Computed values

r²SCAN+SOC gives hexagonal OsHfSi [P6̄2m, hexagonal] (r2SCAN lattice parameters and atomic positions) a product ρλ of resistivity and mean free path (constant mean free path, along a) of 37.4 ×10⁻¹⁶ Ω m², a product ρλ of resistivity and mean free path (constant mean free path, along c) of 6.76 ×10⁻¹⁶ Ω m² and a product ρλ of resistivity and mean free path (constant mean free path, from the conductivity's mean over directions) of 14.9 ×10⁻¹⁶ Ω m².